First-principles data

cerium scandium antimonide (CeScSb2) (space group R-3m) by r2SCAN (remark: the magnetic order is undecided) -> magnetic moment 0.0 μB/atom
lithium molybdenum nitride (Li2MoN2) (space group P63/mmc) by r²SCANh -> magnetic moment 0.0 μB/atom
BaThRe4Si4C2 (space group P4/mmm) by r2SCAN -> magnetic moment 0.0 μB/atom
Zn6Be21GeTe28 (space group R3) by r2SCAN -> magnetic moment 0.0 μB/atom
Tl2GeO3 (space group Cc) by r2SCAN -> magnetic moment 0.0 μB/atom
EuZn7Ni8(CN)32 (space group I-42m) by r2SCAN (remark: the magnetic order is undecided) -> magnetic moment 0.1 μB/atom
ytterbium hafnium oxide (Yb2Hf3O8) (space group P-1) by HSE06 -> magnetic moment 0.0 μB/atom
LiCuZn4Al2O8 (space group Pm) by r2SCAN -> magnetic moment 0.0 μB/atom
yttrium scandium nitride (YScN2) (space group Fd-3m) by r2SCAN -> magnetic moment 0.0 μB/atom
lanthanum tungsten nitride (La2WN4) (space group Aea2) by r2SCAN -> magnetic moment 0.0 μB/atom
WIr8Pb (space group I4/mmm) by r2SCAN -> magnetic moment 0.0 μB/atom
KGaGeSe4 (space group I-4) by r²SCAN+rVV10 -> magnetic moment 0.0 μB/atom
Na2LiY2B3N6 (space group Pn-3m) by r2SCAN -> magnetic moment 0.0 μB/atom
Na4Ag2MnCl8 (space group P4/nmm) by r²SCAN+rVV10 -> magnetic moment 0.0 μB/atom
lanthanum nickel zinc carbide (La47Ni15ZnC) (space group Cm) by r2SCAN (remark: the magnetic order is undecided) -> magnetic moment 0.1 μB/atom
Mg2Ti7O15 (space group P21/m) by r2SCAN -> magnetic moment 0.1 μB/atom
PtSc6Cl10 (space group P-1) by r2SCAN -> magnetic moment 0.0 μB/atom
intermetallic PdGaSn (space group F-43m) by r2SCAN -> magnetic moment 0.0 μB/atom
Fe2Cr2O9 (space group C2/c) by r²SCAN+U+rVV10 -> magnetic moment 0.0 μB/atom
MgTiN2 (space group R-3m) by r²SCAN+rVV10 -> magnetic moment 0.0 μB/atom
La2Ta2C3 (space group C2/m) by r2SCAN -> magnetic moment 0.0 μB/atom
tin antimonide (SnSb) (space group Cmcm) by r²SCAN+rVV10 -> magnetic moment 0.0 μB/atom
Ti2BiO (space group I4/mmm) by r2SCAN -> magnetic moment 0.2 μB/atom
dehydroxylated pyrophyllite (Al2Si4O11) (space group P-1) by r²SCAN+U+rVV10 -> magnetic moment 0.0 μB/atom